First-principles data

PtTe (#166), 2D form, 1-layer-thick film by LDA → cleavage energy 0.75 J/m²
Bi4O4Cl3Br (Amm2), sheet, 1 layer by optB88-vdW → cleavage energy 0.46 J/m²
HfPtS<sub>4</sub> (#10), 2D form, 3 layers thick by MACE-MPA-0+D3(BJ) (machine-learned potential) (remark: doubtful: the cells may differ in a second way, such as a distortion that only some of them made, so their differences needn't come from the stated change) → cleavage energy 0.56 J/m²
BN (#187), 2D form, 3 layers thick by rev-vdW-DF2 → cleavage energy 0.38 J/m²
α-SnO (#129), 2D form, 2 layers thick by LDA → cleavage energy 0.51 J/m²
2H-TaS<sub>2</sub> (#194), 2D form, 3 layers thick by PBE+D3(BJ) → cleavage energy 0.55 J/m²
SnBiSbTe4 (R3m), sheet, 2 layers by LDA → cleavage energy 0.31 J/m²
1T-TiSSe, 2D form, 2 layers thick by r²SCAN+SOC (remark: doubtful: it includes the strain energy of another functional's geometry) → cleavage energy 0.07 J/m²